Computed values

r2SCAN gives the LiHg3(0001) surface in P63/mmc, #194 (7.2 Å thick film) (remark: doubtful) a mean density of states in a window of roughly ±0.2 eV centred on EF of 0.472 states/eV per atom.
PBE predicts that YLuAl2O6 in R32 (remark: doubtful: it includes the strain energy of another functional's geometry) has an E_f of -3.28 eV per atom.